crystal  symmetry  theory  remark  mixing energy relative to Te and S in the Pm-3m structure [meV per atom]
Te5S3  Pm-3m  SevenNet-l3i5 (machine-learned potential)  doubtful: the cell and its end members may not have kept one structure  -10.99